Simulation summary

[LDA] Ni₂ZnCu [Fm-3m, No. 225], (110) surface plane, 8.0 Å film: calculated electronic band gap = 0.00 eV
[LDA] PbGeSi₆C₆Sn₂ [Pm, No. 6] (remark: doubtful: it includes the strain energy of another functional's geometry): alloy formation enthalpy from the Pm parent compounds GeSi₃C₃Sn and PbSi₃C₃Sn = 9.882 meV/atom